First-principles data

With ωB97X-D3(BJ), we obtain for gaseous S(OH)(OtBu) (name: (tert-butoxo)(hydroxo)sulfur) a stockholder (Hirshfeld) charge on S of 0.12 e, a Hirshfeld charge on the OH ligand of -0.06 e and an OtBu Hirshfeld charge of -0.06 e.